Computed values

Sc1 Y1 Zn6 (P4/mmm), Cu_Zn center (next to 8 Zn), 1 in 24
functional: HSE06
N(E) within ~0.4 eV of E_F: 0.246 states/eV per atom

FePd3 (I4/mmm), neutral Fe vacancy, 32-atom cell
functional: PBEsol
N(E) within ~0.4 eV of E_F: 1.000 states/eV per atom
spin polarisation of the electronic states near the Fermi level: -29.47 %
net spin magnetic moment per cell: 28.96 μ_B
highest spin moment of any atom: 3.285 μ_B

Co3 Cu4 (R3m), Au_Cu center (site 3 of 4), 6.25% Au
functional: PBEsol
N(E) within ~0.4 eV of E_F: 0.744 states/eV per atom
spin polarisation of the electronic states near the Fermi level: -51.15 %
net spin magnetic moment per cell: 19 μ_B
highest spin moment of any atom: 1.658 μ_B

Co5 Mn6 Pt1 (Immm), V_Mn^0 center (next to 7 Co, 6 Mn and 1 Pt), 24-atom cell
functional: PBEsol
N(E) within ~0.4 eV of E_F: 0.923 states/eV per atom
spin polarisation of the electronic states near the Fermi level: 58.88 %
net spin magnetic moment per cell: 43.72 μ_B
highest spin moment of any atom: 2.889 μ_B